Simulation summary

Q: What does r2SCAN+D3 give for a-Ge–Te–Se (25 at.% Ge, 49.5 at.% Te and 25.5 at.% Se) (remark: a learned potential made the glass)?
A: The formation energy is -0.022 eV/atom.

Q: What does r2SCAN meta-GGA give for amorphous Si87Ti8Ta5 oxynitride with 6% N (remark: a learned potential made the glass)?
A: The formation energy is -2.783 eV/atom.

Task: estimate the r2SCAN+D3 result for a-Si–As–Te–Se (12 at.% Si, 22 at.% As, 52.8 at.% Te and 13.2 at.% Se) (remark: a learned potential made the glass).
Answer: formation energy 0.017 eV/atom

Task: estimate the r2SCAN meta-GGA result for amorphous Si67La33 oxynitride with 20% N (remark: a learned potential made the glass).
Answer: formation energy -2.790 eV/atom

Q: What does r2SCAN meta-GGA give for amorphous Si62Al38 oxynitride with 18% N (remark: a learned potential made the glass)?
A: The formation energy is -2.579 eV/atom.

Task: estimate the r2SCAN meta-GGA result for a-Si-La-O-N (cation ratio Si:La = 59:41, N/(N+O) = 0.23) (remark: a learned potential made the glass).
Answer: formation energy -2.819 eV/atom

Q: What does r2SCAN+D3 give for a-Ge–Si–Se–S (34 at.% Ge, 14 at.% Si, 11.4 at.% Se and 40.6 at.% S) (remark: a learned potential made the glass)?
A: The formation energy is -0.293 eV/atom.

Task: estimate the r2SCAN+D3 result for amorphous As34Ge23Se23.6S19.4 (remark: a learned potential made the glass).
Answer: formation energy -0.073 eV/atom

Task: estimate the r2SCAN+D3 result for a-Ge–Si–As–Te (17 at.% Ge, 20 at.% Si, 5 at.% As and 58 at.% Te) (remark: a learned potential made the glass).
Answer: formation energy 0.039 eV/atom

Task: estimate the r2SCAN meta-GGA result for a-Si-Y-Al-O-N (cation ratio Si:Y:Al = 43:30:27, N/(N+O) = 0.4) (remark: a learned potential made the glass).
Answer: formation energy -2.452 eV/atom

Q: What does r2SCAN meta-GGA give for a-Si-Al-O-N (cation ratio Si:Al = 58:42, N/(N+O) = 0.33) (remark: a learned potential made the glass)?
A: The formation energy is -2.300 eV/atom.

Q: What does r2SCAN+D3 give for a-Si–Sb–Se (6 at.% Si, 23 at.% Sb and 71 at.% Se) (remark: a learned potential made the glass)?
A: The formation energy is -0.151 eV/atom.

Q: What does r2SCAN meta-GGA give for a-Si-Ta-Ti-O-N (cation ratio Si:Ta:Ti = 69:21:10, N/(N+O) = 0.29) (remark: a learned potential made the glass)?
A: The formation energy is -2.309 eV/atom.

Task: estimate the r2SCAN meta-GGA result for amorphous silicon magnesium oxide (Mg/(Si+Mg) = 0.15) (remark: a learned potential made the glass).
Answer: formation energy -2.900 eV/atom

Q: What does r2SCAN meta-GGA give for a-SiAlScOx (Si:Al:Sc = 58:23:19) (remark: a learned potential made the glass)?
A: The formation energy is -3.083 eV/atom.

Q: What does r2SCAN meta-GGA give for a-Si-Y-Ta-O-N (cation ratio Si:Y:Ta = 65:21:14, N/(N+O) = 0.11) (remark: a learned potential made the glass)?
A: The formation energy is -2.837 eV/atom.